Calculated properties

AM05 run on rhombohedral ScY3O6 [R3], Hf-for-Y substitution (site 2 of 3), 1 out of 9 (remark: doubtful) finished: total magnetization of the cell = 1 μB, max. atomic spin moment m_s = 0.263 μB